Within HSE, a (100) film of MnCoSn4 (thickness ≈ 10 Å, Pb substituted for the outermost Sn) is found to have a density of states within about 0.2 eV of the Fermi level of 0.375 states/eV per atom, a spin polarisation near the Fermi level of -21.30 % and a largest spin moment on one atom of 4.101 μB. Within WC, a (1 1 0) slab of tetragonal Au5Zn4Al (No. 123) (8.9 Å slab) is found to have a density of states within about 0.2 eV of the Fermi level of 0.263 states/eV per atom. Within SG4, monoclinic W5Ag2 (No. 12) is found to have a density of states within about 0.2 eV of the Fermi level of 0.520 states/eV per atom. Within HSE, a (1 0 0) slab of tetragonal Mg2HfGa5 (No. 139) (6.0 Å slab) is found to have a density of states within about 0.2 eV of the Fermi level of 0.452 states/eV per atom.